Crystal  System  Functional  Remark  Quadrupole coupling constant C_Q of ¹¹⁵In [MHz]
non-crystalline InGaZnO$_4$  In atom (bonded to 6 O; 3.52 Å from the defect) at an O vacancy holding two H (charge 0; as two H on metals; the missing O was bonded to 2 Ga and 1 Zn; nearest metals Ga at 1.9 Å, Zn at 2.1 Å, Ga at 2.5 Å, Ga at 3.1 Å and Zn at 3.4 Å)  HSE06 on r²SCAN geometries  such values missed their lab check, which had only other elements; a learned potential made the glass  227